First-principles data

According to r2SCAN, SnSiO4 (Cc) has a formation energy per atom of -2.24 eV/atom. According to r2SCAN, CdS (P42/mnm) has a formation energy per atom of -0.77 eV/atom. In experiments on CdS (P63mc), the formation enthalpy is -161.9 kJ/mol (single crystal, 298 K).